1. (11-20)-oriented ZnLi₄N₂ surface in R-3m, t_film = 5.4 Å: GGA-PBEsol surface energy 0.89 J/m2
2. InGaAl4N2P4 in Cm: PBEsol+D3(BJ) volume 17.0 Å³/atom